Crystal  Case  Functional  Remark  Result
glassy InGaZnO4  O atom (bonded to 1 In and 2 Ga; 3.30 Å from the defect) at an O vacancy (charge 0; the missing O was bonded to 2 In and 1 Ga; nearest metals In at 1.9 Å, In at 1.9 Å, Ga at 3.0 Å, In at 3.1 Å and Ga at 3.5 Å)  r2SCAN  such values missed their lab check; a learned potential made the glass  C_Q(¹⁷O) 4.41 MHz; η (EFG) 0.53
amorphous In-Zn-O with In:Zn = 1:3  O atom (bonded to 1 In and 3 Zn; 3.31 Å from the defect) at an O vacancy (charge 0; the missing O was bonded to 4 Zn; nearest metals Zn at 1.5 Å, Zn at 1.9 Å, Zn at 2.2 Å, Zn at 2.3 Å and Zn at 3.3 Å)  LAK on r2SCAN geometries  such values missed their lab check; a learned potential made the glass; includes a lasting rearrangement of the glass  C_Q(¹⁷O) 2.56 MHz
amorphous 1:3:2 indium-gallium-zinc oxide  O atom (bonded to 1 Ga and 2 Zn; 3.09 Å from the defect) at an O vacancy (charge 0; the missing O was bonded to 1 In, 1 Ga and 1 Zn; nearest metals Zn at 1.7 Å, In at 2.0 Å, Ga at 2.6 Å, Zn at 3.2 Å and Ga at 3.6 Å)  LAK on r2SCAN geometries  such values missed their lab check; a learned potential made the glass  C_Q(¹⁷O) 4.65 MHz
glassy Ga2O3  O atom (bonded to 3 Ga; 3.95 Å from the defect) at interstitial H (charge -1; as a hydroxyl; nearest metals Ga at 2.4 Å, Ga at 2.7 Å, Ga at 2.8 Å, Ga at 2.9 Å and Ga at 3.1 Å)  r2SCAN  such values missed their lab check; a learned potential made the glass; metals trap two of the electrons, and in HSE06 such forms are almost never as stable as charge +1  C_Q(¹⁷O) 5.14 MHz; η (EFG) 0.52
amorphous Ga-Zn oxide (Ga:Zn = 1:1)  O atom (of a hydroxyl; neighbours Zn at 1.97 Å (which has 4 O), Zn at 1.98 Å (4 O), Zn at 2.26 Å (4 O); H at 0.973 Å; 0.97 Å from the defect) at interstitial H (charge -1; as a hydroxyl; nearest metals Zn at 2.5 Å, Ga at 2.6 Å, Zn at 2.6 Å, Zn at 2.6 Å and Zn at 2.6 Å)  LAK on r2SCAN geometries  such values missed their lab check; a learned potential made the glass; it may ionize in a larger cell; metals trap two of the electrons, and in HSE06 such forms are almost never as stable as charge +1; includes a lasting rearrangement of the glass  C_Q(¹⁷O) -5.97 MHz; η (EFG) 0.60
amorphous In-Zn-O with In:Zn = 1:1  O atom (bonded to 2 In and 2 Zn; 2.87 Å from the defect) at an O vacancy holding one H (charge -1; as H on metal; the missing O was bonded to 1 In and 3 Zn; nearest metals Zn at 1.8 Å, Zn at 2.1 Å, In at 2.2 Å, Zn at 2.4 Å and Zn at 3.3 Å)  HSE06 on r2SCAN geometries  such values missed their lab check; a learned potential made the glass; it may ionize in a larger cell; metals trap two of the electrons, and in HSE06 such forms are almost never as stable as charge +1  C_Q(¹⁷O) 4.56 MHz
amorphous In-Ga-Zn oxide (In:Ga:Zn = 3:1:2)  O atom (bonded to 2 In and 1 Zn; to 2 In, 1 Ga and 1 Zn without the defect; 2.02 Å from the defect) at an O vacancy (charge +2; the missing O was bonded to 3 In and 1 Zn; nearest metals Zn at 1.9 Å, In at 2.3 Å, In at 2.4 Å, In at 2.6 Å and In at 3.4 Å)  r2SCAN  such values missed their lab check; a learned potential made the glass; includes a lasting rearrangement of the glass; the sign means little, as η is near 1  C_Q(¹⁷O) -3.82 MHz; η (EFG) 0.99
amorphous 1:4:1 indium-gallium-zinc oxide  O atom (bonded to 3 In at 2.03 to 2.10 Å), defect-free, melt-quenched sample 2  r2SCAN with semicore states  such values missed their lab check; a learned potential made the glass  C_Q(¹⁷O) 6.24 MHz
amorphous In-Ga-O with In:Ga = 1:2  O atom (bonded to 1 In and 2 Ga; 2.75 Å from the defect) at an O vacancy holding one H (charge -1; as H on metal; the missing O was bonded to 4 Ga; nearest metals Ga at 1.7 Å, Ga at 2.0 Å, Ga at 2.2 Å, Ga at 2.2 Å and Ga at 3.3 Å)  LAK on r2SCAN geometries  such values missed their lab check; a learned potential made the glass; it may ionize in a larger cell; metals trap two of the electrons, and in HSE06 such forms are almost never as stable as charge +1  C_Q(¹⁷O) 4.66 MHz
amorphous Ga-Zn-O with Ga:Zn = 1:2  O atom (bonded to 2 Ga and 1 Zn; 2.76 Å from the defect) at interstitial H (charge -1; as H on metal; nearest metals Zn at 1.7 Å, Zn at 1.7 Å, Zn at 2.6 Å, Ga at 2.6 Å and Zn at 3.4 Å)  r2SCAN  such values missed their lab check; a learned potential made the glass; usually not the lowest form at this charge  C_Q(¹⁷O) 5.74 MHz; η (EFG) 0.56
amorphous 2:1:2 indium-gallium-zinc oxide  O atom (bonded to 3 In; to 3 In and 1 Ga without the defect; 3.45 Å from the defect) at an O vacancy (charge 0; the missing O was bonded to 3 In and 1 Ga; nearest metals Ga at 1.8 Å, In at 2.0 Å, In at 2.4 Å, In at 2.5 Å and Ga at 3.5 Å)  r2SCAN  such values missed their lab check; a learned potential made the glass  C_Q(¹⁷O) 3.95 MHz; η (EFG) 0.49
amorphous 2:2:1 indium-gallium-zinc oxide  O atom (bonded to 2 In and 1 Ga; 3.18 Å from the defect) at interstitial H (charge -1; as a hydroxyl; nearest metals Ga at 2.4 Å, Zn at 2.6 Å, Zn at 2.6 Å, In at 2.8 Å and Ga at 2.9 Å)  r2SCAN  such values missed their lab check; a learned potential made the glass; it may ionize in a larger cell; metals trap two of the electrons, and in HSE06 such forms are almost never as stable as charge +1; the sign means little, as η is near 1  C_Q(¹⁷O) 5.48 MHz; η (EFG) 0.99
amorphous 1:2:1 indium-gallium-zinc oxide  O atom (bonded to 1 In and 2 Ga; 2.78 Å from the defect) at an O vacancy (charge +2; the missing O was bonded to 2 Ga and 1 Zn; nearest metals Zn at 2.2 Å, Ga at 2.3 Å, Ga at 2.3 Å, Ga at 3.0 Å and Ga at 3.2 Å)  HSE06 on r2SCAN geometries  such values missed their lab check; a learned potential made the glass  C_Q(¹⁷O) 3.83 MHz
amorphous 2:3:1 indium-gallium-zinc oxide  O atom (bonded to 3 In and 1 Zn at 2.08 to 2.19 Å), defect-free, melt-quenched sample 1  LAK on r2SCAN geometries  such values missed their lab check; a learned potential made the glass  C_Q(¹⁷O) 2.86 MHz